Calculated properties

[PET-OMat-S (machine-learned potential)] As4BaMg2Sr3 [Cm, #8]: atomic volume = 30 A^3/atom